Formula	Case	Functional	Remark	Quadrupole coupling C_Q of ¹¹⁵In [MHz]
amorphous In-Zn-O with In:Zn = 5:1	In atom (bonded to 5 O; 2.85 Å from the defect) at two interstitial H from a split H2 (charge 0; as one H on metal and a hydroxyl; the metals nearest to either H are In at 1.8 Å, Zn at 2.3 Å, Zn at 2.4 Å, In at 2.8 Å and In at 2.8 Å)	LAK on r2SCAN geometries	such values missed their lab check, which had only other elements; a learned potential made the glass	-250